Simulation summary

crystal & space group & functional & lattice constant a [Å] & b-axis lattice constant [Å] & cell length c [Å] & mass density [g/cm^3] & mean NN distance [Å] & Te–neighbour distance averaged over the 3 closest atoms [Å] \\
\hline
NbTeS & Cm & rVV10 & 6.077 & 3.519 & 13.23 & 5.999 & 2.678 & 2.822 \\